Compound & Symmetry & Case & Theory & Remark & Result \\
\hline
GdCu2O4 & I41/a & neutral Gd-on-Cu antisite, 28-atom cell & PBEsol+DMFT & - & maximum long-time d-shell magnetic moment in the paramagnetic phase 0.465 Bohr magnetons; largest instantaneous d-electron local moment 0.905 Bohr magnetons \\
Sc$_{6}$Sn$_{2}$N & Fm$\bar{3}$m, No. 225 & neutral tin self-interstitial ($\mathrm{Sn_{i}}$), 36-atom cell & DFT-HSE06 & - & density of states N(E) averaged over approximately E$_{F}$ ± 0.4 eV 0.785 states/eV per atom \\
NdPtIn & P$\bar{6}$2m, No. 189 & - & DFT-r2SCAN & - & density of states N(E) averaged over approximately E$_{F}$ ± 0.2 eV 0.786 states/eV per atom; spin polarisation of the electronic states near the Fermi level 20.13 %; max. atomic spin moment m$_{s}$ 3.226 Bohr magnetons \\
W$_{3}$Cr$_{2}$(110) & P4/mmm, No. 123 & 8.6 Å film & DFT-HSE06 & - & theoretical band gap 0.00 eV \\
NiCuAl2 & P4/mmm & (110) surface, 8.2 Å film & SCAN+rVV10 & - & density of states N(E) averaged over approximately E$_{F}$ ± 0.2 eV 0.357 states/eV per atom \\
La$_{2}$Pt$_{4}$AlGe$_{3}$ & P$\bar{4}$m2, No. 115 & - & OFR2 & - & density of states N(E) averaged over approximately E$_{F}$ ± 0.4 eV 0.552 states/eV per atom \\
PbHgSSe & P3m1, No. 156 & silver dopant on a lead site ($\mathrm{Ag_{Pb}}$), 1 in 9 & MS-B86bl & doubtful: it includes the strain energy of another functional's geometry & substitutional energy 1.47 eV \\
cubic BaSi$_{2}$ & - & germanium dopant on a silicon site ($\mathrm{Ge_{Si}}$), 1 in 32 & DFT-HSE06 & - & substitutional energy -0.17 eV \\
Ca2CoNaN & P4/mmm & - & SevenNet-0 (machine-learned potential) & - & V/N 20.0 Å3/atom \\
Ni3Si & Pm-3m & Au substituting for Si, 1 in 8 & DFT-PBEsol & - & density of states N(E) averaged over approximately E$_{F}$ ± 0.4 eV 0.885 states/eV per atom \\
Sn$_{2}$GeSi$_{9}$ & P1, No. 1 & aluminum dopant on a tin site ($\mathrm{Al_{Sn}}$) (next to 2 Ge and 2 Si), 1 in 4 & PET-OMAD-S (machine-learned potential) & - & substitutional energy -0.04 eV \\
SrCaAuAl(110) & Amm2, No. 38 & 7.8 Å film & DFT-HSE06 & doubtful: it includes the strain energy of another functional's geometry & surface energy 0.61 J/m2 \\
Ag2AsS3 & Imm2 & (010) surface, 22.8 Å film & DFT (LDA) & - & density of states N(E) averaged over approximately E$_{F}$ ± 0.2 eV 0.410 states/eV per atom \\
Y$_{2}$Si$_{2}$O$_{7}$ & P4$_{3}$2$_{1}$2, No. 96 & - & DFT-HSE06 & - & ΔE$_{f}$ -3.37 eV atom⁻¹ \\
NdRh2B2C & I4/mmm, no. 139 & (100) slab, 5.7 Å slab & vdW-DF2 & - & WF 4.48 eV \\
TiTaNbMo6 & Fmm2 & Hf substituting for Nb, 1 in 4 & DFT-r2SCAN & - & a-axis length 4.594 angstrom; b-axis length 13.34 angstrom; length of lattice vector c 9.524 angstrom; average distance from the dopant site to its 8 nearest neighbors 2.804 angstrom; ΔV/V (per-atom volumes) 0.499 % \\